DFT results

Crystal & Space group & Theory & Result \\
\hline
NbTaS$_5$ & P4/nmm, No. 129 & PBEsol & lowest ω$_{opt}$(Γ) (< 0 if imaginary) -63.11 cm-1 \\
Pt$_3$Fe$_8$Ni & P2/m, No. 10 & HISS & theoretical energy gap 0.00 eV \\